First-principles data

MgLaPtGe2 (I-4m2) by DFT-r2SCAN → density of states within about 0.4 eV of the Fermi energy 0.248 states/eV per atom
Tl2ZnF4 (I4/mmm) by PET-MAD-S 1.6 (machine-learned potential) → atomic volume 16.7 Å³ per atom